When ordered YbGe0.75Si0.25 (Pmm2, #25) is calculated with r2SCAN meta-GGA, the reflectance (λ = 450 nm) is 37 %, the reflectance (λ = 550 nm) is 36 %, the reflectance (λ = 633 nm) is 35 % and the reflectance (λ = 650 nm) is 35 %.

When Na3NpSn2Se6 (C2/m, #12) is calculated with r2SCAN+rVV10, the density of states at the Fermi energy including spin-orbit interaction is 0.32 per eV per atom.